Computed values

We ran DFT-PBEsol on the band of the Si-Si stretch of SiH2 bonded to C and Si (mixed with the motion of the slab's own bonds; one mode per cell) at the reacting site after the step SiH3CH3(g) → SiH2CH3* + H* (at an adatom and the nearest rest atom (bare Si and bare Si)) on clean Si(111)-2×2 with adatoms (cell covering 1.5 square nanometres) (remark: the product may have lower forms) and found that its harmonic wavenumber is 438 cm-1.

When the band of the Si-O stretch of OH bonded to Si (mixed with the motion of the slab's own bonds; bend of OH bonded to Si; one mode per cell) at the reacting site before the step O-HfCl3* + NH3 → O-HfCl2(NH2)* + HCl (earlier: HfCl4 binds at O-H and loses Cl as HCl) on α-cristobalite SiO2(101) with 4.9 single silanols per nm² (1.6 nm² cell) is calculated with rev-vdW-DF2 (remark: such values missed their lab check in r2SCAN+rVV10), the harmonic wavenumber is 946 cm-1.